monoclinic Ba3OSe2 (space group No. 15)
functional: HSE06 hybrid DFT
theoretical smallest direct gap: 3.56 eV
theoretical E_gap with SO coupling: 3.49 eV

monoclinic NaPb2BiCl8 (space group No. 10)
functional: HSE06 hybrid DFT
theoretical energy band gap: 3.84 eV